We ran DFT-PBEsol on a neutral Ta vacancy (V_Ta) (15-fold site) in Ta4Co3 (P6/mmm) (28-atom host supercell, Co-rich regime) and found that its ΔE_f is 3.40 eV. We ran HISS on CaCoSb2 (100) (P4/nmm) (film thickness 8.5 Å) (remark: doubtful: it includes the strain energy of another functional's geometry) and found that its E_surf is 0.53 J m-2. We ran hybrid DFT (HSE06) on PdCu5Zn6 (Cmmm) and found that its calculated band gap is 0.00 eV. When a neutral Si vacancy (V_Si) (site 4 of 6) in SnSi3C (Cm) (30-atom supercell, referenced to the pure elements) is calculated with MACE-MPA-0 (machine-learned potential), the ΔE_f is -0.96 eV. When Y5IrRhO12 (C2) is calculated with DFT-PBEsol, the bulk modulus is 161 GPa. When CaZrP2 (11-20) (R3m) (film thickness 9.4 Å) is calculated with DFT-PBEsol, the E_surf is 1.26 J m-2. We ran DFT-PBEsol on a neutral C interstitial defect (C_i) in HfFe5 (F-43m) (24-atom host supercell, Fe-rich regime) and found that its ΔE_f is 0.71 eV. We ran hybrid DFT (HSE06) on HfZr2Ru3 (P-3m1) (remark: doubtful: it includes the strain energy of another functional's geometry) and found that its formation energy from the elements is -0.93 eV atom⁻¹. We ran hybrid DFT (HSE06) on CaSc2MoO6 (R3) and found that its calculated widest band gap in the vicinity of the Fermi level is 2.377 eV, its calculated energy of the lowest unoccupied state relative to the highest occupied state is 1.601 eV and its largest on-site spin moment is 1.648 μB. We ran r2SCAN+D3(BJ) on Ga8Se3S5 (Cm) and found that its direction-averaged hole mass m_h (harmonic mean) is 0.408 m_e and its ΔE_mix vs. P-6m2 GaSe and P-6m2 GaS is 6.253 meV atom⁻¹. When a neutral Ag vacancy (V_Ag) (site 2 of 5) in Ag5In3 (P3m1) (32-atom host supercell, Ag-rich regime) is calculated with DFT-PBEsol (remark: doubtful), the ΔE_f is 0.75 eV. We ran DFT-PBEsol on Ga substituting for Au in LaAu2ZnAl2 (C2/m) (1 in 8) and found that its substitution energy E_sub is 0.43 eV. When an Ag substitutional on Ge (Ag_Ge) in monoclinic In2Ge2O7 (1 out of 6) is calculated with r2SCAN+rVV10, the net spin magnetisation per cell is 1 μB and the largest on-site spin moment is 0.480 μB. We ran hybrid DFT (HSE06) on a neutral Sc vacancy (V_Sc) (10-fold site) in Sc4CSb2 (I4/mmm) (35-atom host supercell) and found that its electronic density of states near the Fermi level (within about 0.4 eV) is 0.554 states/eV per atom. When MgZrTiO5 (001) (C2/m) (film thickness 10.2 Å) is calculated with hybrid DFT (HSE06), the calculated band gap is 3.60 eV. We ran DFT (r2SCAN) on Au3AgSn3 (R-3) and found that its calculated band gap is 0.00 eV.